| Compound | Symmetry | Method | Result |
|---|---|---|---|
| orthorhombic Al$_{3}$PAs$_{2}$ | Imm2 | PBEsol | calculated E$_{g}$^dir 1.458 eV |
| PbAl2ZrO6 | R32 | PBEsol | directionally averaged hole effective mass (harmonic mean) 1.232 m0 |